{"compound": "Ra4Mn3AmO12", "space_group": "R-3m, rhombohedral", "method": "r2SCAN+U", "manganese 3d occupation number per atom": 4.8, "band center ε_3d − E_VBM of occupied Mn states [eV]": -4.08, "americium 6d occupation number per atom": 1.6, "band center ε_6d − E_VBM of occupied Am states [eV]": -3.61, "americium 5f occupation number per atom": 5.9, "band center ε_5f − E_VBM of occupied Am states [eV]": -1.14}
{"compound": "Li2SeBr6", "space_group": "P-31m", "method": "r2SCAN+rVV10", "selenium 4p occupation number per atom": 3.2, "bromine 4p occupation number per atom": 5.4, "band center ε_4p − E_VBM of occupied Br states [eV]": -1.24}
{"compound": "YAu2Ga3", "space_group": "C2/m, monoclinic", "method": "r2SCAN", "gallium 4p occupation number per atom": 2.2, "E_F-referenced center of mass of the occupied Ga 4p partial DOS [eV]": -3.55}
{"compound": "RuPtGaAl", "space_group": "F-43m, cubic", "method": "r2SCAN", "gallium 4p occupation number per atom": 2.2, "E_F-referenced center of mass of the occupied Ga 4p partial DOS [eV]": -5.41, "aluminum 3p occupation number per atom": 2.0, "E_F-referenced center of mass of the occupied Al 3p partial DOS [eV]": -5.41}
{"compound": "Y2Pd14B5", "space_group": "I4_1/amd, tetragonal", "method": "r2SCAN", "yttrium 4d occupation number per atom": 1.9, "E_F-referenced center of mass of the occupied Y 4d partial DOS [eV]": -3.43, "palladium 4d occupation number per atom": 9.2, "E_F-referenced center of mass of the occupied Pd 4d partial DOS [eV]": -3.41, "boron 2p occupation number per atom": 2.4, "E_F-referenced center of mass of the occupied B 2p partial DOS [eV]": -4.32}
{"compound": "Tl2PbCu(NO2)6", "space_group": "Fmmm, orthorhombic", "method": "r2SCAN+U", "oxygen 2p occupation number per atom": 4.3, "band center ε_2p − E_VBM of occupied O states [eV]": -4.84}
{"compound": "YbPdCu4", "space_group": "F-43m, cubic", "method": "r2SCAN", "ytterbium 5d occupation number per atom": 2.3, "E_F-referenced center of mass of the occupied Yb 5d partial DOS [eV]": -3.36, "ytterbium 4f occupation number per atom": 13.7, "E_F-referenced center of mass of the occupied Yb 4f partial DOS [eV]": -0.30, "palladium 4d occupation number per atom": 9.4, "E_F-referenced center of mass of the occupied Pd 4d partial DOS [eV]": -2.67}
{"compound": "ZnInAl", "space_group": "Pm, monoclinic", "method": "r2SCAN", "zinc 3d occupation number per atom": 9.9, "E_F-referenced center of mass of the occupied Zn 3d partial DOS [eV]": -7.98, "indium 5s occupation number per atom": 1.3, "E_F-referenced center of mass of the occupied In 5s partial DOS [eV]": -4.94, "indium 5p occupation number per atom": 2.0, "E_F-referenced center of mass of the occupied In 5p partial DOS [eV]": -3.44}
{"compound": "CsSnSbSe3", "space_group": "P2_1/m, monoclinic", "method": "r2SCAN+rVV10", "cesium 5p occupation number per atom": 6.0, "band center ε_5p − E_VBM of occupied Cs states [eV]": -9.18, "tin 5s occupation number per atom": 1.6, "band center ε_5s − E_VBM of occupied Sn states [eV]": -6.37, "tin 5p occupation number per atom": 2.1, "antimony 5s occupation number per atom": 2.0}
{"compound": "Na3UF7", "space_group": "Cm, monoclinic", "method": "r2SCAN+U", "uranium 6d occupation number per atom": 1.2, "band center ε_6d − E_VBM of occupied U states [eV]": -5.63, "uranium 5f occupation number per atom": 2.6, "band center ε_5f − E_VBM of occupied U states [eV]": -1.17, "fluorine 2p occupation number per atom": 5.6, "band center ε_2p − E_VBM of occupied F states [eV]": -4.69}
{"compound": "Ca2Hf7O16", "space_group": "R-3, rhombohedral", "method": "r2SCAN", "hafnium 5d occupation number per atom": 1.7, "band center ε_5d − E_VBM of occupied Hf states [eV]": -3.32, "oxygen 2p occupation number per atom": 5.0, "band center ε_2p − E_VBM of occupied O states [eV]": -2.24}
{"compound": "In4Ga5", "space_group": "I4/mmm", "method": "r2SCAN", "indium 5s occupation number per atom": 1.2, "E_F-referenced center of mass of the occupied In 5s partial DOS [eV]": -4.55, "indium 5p occupation number per atom": 1.7, "E_F-referenced center of mass of the occupied In 5p partial DOS [eV]": -4.07, "gallium 4s occupation number per atom": 1.3, "E_F-referenced center of mass of the occupied Ga 4s partial DOS [eV]": -5.08}
{"compound": "Ti2Ni3In2", "space_group": "R-3m", "method": "r2SCAN", "titanium 3d occupation number per atom": 2.9, "E_F-referenced center of mass of the occupied Ti 3d partial DOS [eV]": -2.43, "nickel 3d occupation number per atom": 8.8, "E_F-referenced center of mass of the occupied Ni 3d partial DOS [eV]": -2.73, "indium 5s occupation number per atom": 1.1, "E_F-referenced center of mass of the occupied In 5s partial DOS [eV]": -6.62}
{"compound": "Ti6AgSb2", "space_group": "P-62m, hexagonal", "method": "r2SCAN", "antimony 5p occupation number per atom": 3.8, "E_F-referenced center of mass of the occupied Sb 5p partial DOS [eV]": -3.85}
{"compound": "La2MgAg3Zn4", "space_group": "P-4m2", "method": "r2SCAN", "zinc 3d occupation number per atom": 10, "E_F-referenced center of mass of the occupied Zn 3d partial DOS [eV]": -7.40}
{"compound": "Zr3NiIrAuZn3", "space_group": "P-6, hexagonal", "method": "r2SCAN", "zirconium 4d occupation number per atom": 3.3, "E_F-referenced center of mass of the occupied Zr 4d partial DOS [eV]": -2.32, "nickel 3d occupation number per atom": 8.9, "E_F-referenced center of mass of the occupied Ni 3d partial DOS [eV]": -2.10, "iridium 5d occupation number per atom": 8.1, "E_F-referenced center of mass of the occupied Ir 5d partial DOS [eV]": -3.15}
{"compound": "Na2BiScS4", "space_group": "P2/m, monoclinic", "method": "r2SCAN", "bismuth 6s occupation number per atom": 2.0, "band center ε_6s − E_VBM of occupied Bi states [eV]": -9.71, "bismuth 6p occupation number per atom": 2.1, "scandium 3d occupation number per atom": 1.5, "sulfur 3p occupation number per atom": 4.9, "band center ε_3p − E_VBM of occupied S states [eV]": -2.20}
{"compound": "CsInHfF6", "space_group": "P312, trigonal", "method": "r2SCAN", "cesium 5p occupation number per atom": 6.0, "band center ε_5p − E_VBM of occupied Cs states [eV]": -6.55, "indium 5s occupation number per atom": 1.9, "band center ε_5s − E_VBM of occupied In states [eV]": -0.87, "indium 5p occupation number per atom": 0.3, "band center ε_5p − E_VBM of occupied In states [eV]": -4.06}
{"compound": "Y5Mg4Ag", "space_group": "P4/mmm", "method": "r2SCAN", "yttrium 4d occupation number per atom": 2.4, "E_F-referenced center of mass of the occupied Y 4d partial DOS [eV]": -1.18, "silver 4d occupation number per atom": 9.7, "E_F-referenced center of mass of the occupied Ag 4d partial DOS [eV]": -5.14}
{"compound": "ordered VW0.5Mo0.5", "space_group": "F-43m, cubic", "method": "r2SCAN", "vanadium 3d occupation number per atom": 3.9, "E_F-referenced center of mass of the occupied V 3d partial DOS [eV]": -1.41, "tungsten 5d occupation number per atom": 5.0, "E_F-referenced center of mass of the occupied W 5d partial DOS [eV]": -2.35, "molybdenum 4d occupation number per atom": 5.4, "E_F-referenced center of mass of the occupied Mo 4d partial DOS [eV]": -2.42}
{"compound": "V4Ru5Ge", "space_group": "P4/mmm, tetragonal", "method": "r2SCAN", "germanium 4p occupation number per atom": 2.7, "E_F-referenced center of mass of the occupied Ge 4p partial DOS [eV]": -5.21}
{"compound": "Cs2LiFe(CN)6", "space_group": "Fm-3m, cubic", "method": "r2SCAN", "nitrogen 2p occupation number per atom": 3.6, "band center ε_2p − E_VBM of occupied N states [eV]": -2.84}
{"compound": "Ba2AgZn6Al", "space_group": "C2/m, monoclinic", "method": "r2SCAN", "barium 5p occupation number per atom": 6.0, "E_F-referenced center of mass of the occupied Ba 5p partial DOS [eV]": -14.04, "silver 4d occupation number per atom": 9.8, "E_F-referenced center of mass of the occupied Ag 4d partial DOS [eV]": -5.18, "zinc 3d occupation number per atom": 10, "E_F-referenced center of mass of the occupied Zn 3d partial DOS [eV]": -7.53}
{"compound": "Cr2FeCo9", "space_group": "P4/mmm, tetragonal", "method": "r2SCAN", "chromium 3d occupation number per atom": 5.0, "E_F-referenced center of mass of the occupied Cr 3d partial DOS [eV]": -2.87, "iron 3d occupation number per atom": 6.7, "E_F-referenced center of mass of the occupied Fe 3d partial DOS [eV]": -3.08, "cobalt 3d occupation number per atom": 7.8, "E_F-referenced center of mass of the occupied Co 3d partial DOS [eV]": -2.72}
{"compound": "CrCoNi14", "space_group": "Amm2, orthorhombic", "method": "r2SCAN", "chromium 3d occupation number per atom": 5.2, "E_F-referenced center of mass of the occupied Cr 3d partial DOS [eV]": -2.00, "cobalt 3d occupation number per atom": 7.7, "E_F-referenced center of mass of the occupied Co 3d partial DOS [eV]": -2.77, "nickel 3d occupation number per atom": 8.8, "E_F-referenced center of mass of the occupied Ni 3d partial DOS [eV]": -2.34}
{"compound": "Sc6Sb2P", "space_group": "P-62m, hexagonal", "method": "r2SCAN", "phosphorus 3p occupation number per atom": 4.0, "E_F-referenced center of mass of the occupied P 3p partial DOS [eV]": -3.91}
{"compound": "Sc5IrPt4", "space_group": "P4/mmm", "method": "r2SCAN", "scandium 3d occupation number per atom": 1.8, "E_F-referenced center of mass of the occupied Sc 3d partial DOS [eV]": -3.13, "iridium 5d occupation number per atom": 8.1, "E_F-referenced center of mass of the occupied Ir 5d partial DOS [eV]": -3.12, "platinum 5d occupation number per atom": 9.0, "E_F-referenced center of mass of the occupied Pt 5d partial DOS [eV]": -3.85}
{"compound": "MgNiSn3", "space_group": "Cmmm", "method": "r2SCAN", "nickel 3d occupation number per atom": 9.0, "E_F-referenced center of mass of the occupied Ni 3d partial DOS [eV]": -2.21, "tin 5s occupation number per atom": 1.5, "E_F-referenced center of mass of the occupied Sn 5s partial DOS [eV]": -7.71, "tin 5p occupation number per atom": 2.9, "E_F-referenced center of mass of the occupied Sn 5p partial DOS [eV]": -3.38}
{"compound": "C12H16AuNS", "space_group": "P-1, triclinic", "method": "r2SCAN+rVV10", "carbon 2p occupation number per atom": 2.9, "band center ε_2p − E_VBM of occupied C states [eV]": -5.23, "sulfur 3p occupation number per atom": 4.4, "band center ε_3p − E_VBM of occupied S states [eV]": -2.44}
{"compound": "Ni3Zn2Sb", "space_group": "P-3m1, trigonal", "method": "r2SCAN", "antimony 5p occupation number per atom": 3.9, "E_F-referenced center of mass of the occupied Sb 5p partial DOS [eV]": -5.13}
{"compound": "K2CoWO2(PO4)2", "space_group": "P4_12_12, tetragonal", "method": "r2SCAN+U", "potassium 3p occupation number per atom": 6.0, "band center ε_3p − E_VBM of occupied K states [eV]": -12.01, "cobalt 3d occupation number per atom": 7.2, "band center ε_3d − E_VBM of occupied Co states [eV]": -2.13, "tungsten 5d occupation number per atom": 3.0, "band center ε_5d − E_VBM of occupied W states [eV]": -5.10}
{"compound": "Cs2CdH2Br6", "space_group": "C2/m, monoclinic", "method": "r2SCAN+rVV10", "bromine 4p occupation number per atom": 5.6, "band center ε_4p − E_VBM of occupied Br states [eV]": -1.59}